Simulation summary

MVS predicts that PtNi₃O₆ in R3, #146 (+3% biaxial strain in the (0001) plane, other dimensions held) has a total magnetic moment per atom of 0.00 μB per atom. r²SCAN predicts that Mn₈SeTe₇ in P3m1, #156 (on the lattice of Zn8SeTe7) has a total magnetic moment per atom of 2.50 μB per atom. PBEsol gives Sr₂Mn₂OSe₂F₂ in I4/mmm, #139 (at 12 GPa) a total magnetic moment per atom of 0.60 μB per atom. DD-RSH-CAM predicts that AgMn2InTe4 in I-42m (+0.75% biaxial strain in the (001) plane) has a total magnetic moment per atom of 0.00 μB per atom. PBEsol gives CoPd₅ in P-62m, #189 a total magnetic moment per atom of 0.65 μB per atom. r2SCAN+rVV10 gives Ni₂CuIn in P4/mmm, #123 (on the lattice of Pd2CuIn) a total magnetic moment per atom of 0.00 μB per atom. vdW-DF-cx gives YCo₂P₂ in I4/mmm, #139 (-1.6% biaxial strain in the (100) plane) a total magnetic moment per atom of 0.25 μB per atom. r2SCAN+D3(BJ)+SOC gives α-oxygen (O) a total magnetic moment per atom of 1.00 μB per atom. TASK gives HfV₂O₄ in I4₁/amd, #141 a total magnetic moment per atom of 0.00 μB per atom. AM05 gives MnPt (platinum manganese) in Pmma, #51 a total magnetic moment per atom of 0.00 μB per atom. r²SCAN gives BaEu₄Y in P4/mmm, #123 (remark: doubtful: it relaxed to a cell whose proportions differ from the given one's by over 8%) a total magnetic moment per atom of 5.07 μB per atom. PBEsol gives CrCo₈ in I4/mmm, #139 (remark: doubtful) a total magnetic moment per atom of 0.96 μB per atom.